Simulation summary

orthorhombic Cu3NbS2O2 (Cmm2) by DFT-r2SCAN -> effective mass of electrons 0.46 m_0
monoclinic ordered Ga0.5Al0.5As (Cm), uniaxial [100] strain of +1.6%, laterally clamped by TPSS -> effective mass of electrons 0.08 m_0
monoclinic InAlGa2O6 (Cm) by DFT-PBEsol -> effective mass of electrons 0.24 m_0
orthorhombic CsRbSiBrI5 (Imm2), (001) biaxial strain, ε_∥ = +2.4%, ε_⊥ = 0 by DFT-r2SCAN -> effective mass of electrons 0.38 m_0
Ca3ZnO4 (R-3m) by DFT (LDA) -> effective mass of electrons 0.49 m_0
Ca6HfO8 (Fm-3m) by DFT-PBE -> effective mass of electrons 0.66 m_0
rhombohedral GeSi13 (R3m), (0001) biaxial strain, ε_∥ = +2%, ε_⊥ = 0 by GFN1-xTB (tight binding) -> effective mass of electrons 0.36 m_0
monoclinic ordered Hf0.25Ti0.75O2 (C2/m), (100) plane strained biaxially by -2% by DFT-PBEsol (remark: doubtful) -> effective mass of electrons 0.86 m_0
monoclinic ordered Ge0.25Si0.75O2 (C2), (001) plane strained biaxially by -0.8% by PBE+D3(BJ) -> effective mass of electrons 0.57 m_0
tetragonal ordered PbS0.8Se0.2 (I-4m2) by DFT-PBEsol (remark: doubtful) -> effective mass of electrons 0.58 m_0
rhombohedral MoSeTe (R3m) by optB86b-vdW -> effective mass of electrons 0.58 m_0
columbite-type SnO2 by DFT-PBE -> effective mass of electrons 0.16 m_0 [observed: SnO2 (P42/mnm): electron mass 0.3 m_e (density-of-states)]
ZrSSe, sheet, +0.8% biaxial strain in its plane by GFN1-xTB (tight binding) -> effective mass of electrons 1.14 m_0
rhombohedral Ca3BN2Br3 (R32) by DFT-PBEsol -> effective mass of electrons 0.38 m_0
ordered Sn0.25Ge0.75Se, nanosheet, in-plane ε_xx = ε_yy = +1.6% by rSCAN (remark: doubtful: it relaxed to a cell whose proportions differ from the given one's by over 8%) -> effective mass of electrons 0.63 m_0
hexagonal ordered Na0.5Li0.5S (P63/mmc), uniaxial [1-100] strain of +1.6%, laterally clamped by DFT-PBE -> effective mass of electrons 0.39 m_0
cubic ordered Sn0.375Si0.625 (P-43m) by DFT-PBE -> effective mass of electrons 0.17 m_0
GaScAl2O6 (R3), -1.5% biaxial strain in the (0001) plane by DFT (LDA) -> effective mass of electrons 0.46 m_0
monoclinic Na2H2OSe (Pm), external pressure of 12 GPa by DFT (LDA) (remark: doubtful) -> effective mass of electrons 0.30 m_0
MgGeN2 (R-3m) by vdW-DF-C09 -> effective mass of electrons 0.38 m_0
GeMgO2 (P21/m), on the lattice of SnMgO2 by PBE+D3(BJ) -> effective mass of electrons 0.50 m_0
ScBi2AlO6 (R3), +1% biaxial strain in the (0001) plane by AM05 -> effective mass of electrons 0.55 m_0
monoclinic ordered Sn0.5Si0.5O2 (P21), external pressure of 6 GPa by RPBE+D3 -> effective mass of electrons 0.40 m_0
trigonal MgCdHgSe3 (P3m1), (11-20) plane strained biaxially by +1.6% by mBJ -> effective mass of electrons 0.15 m_0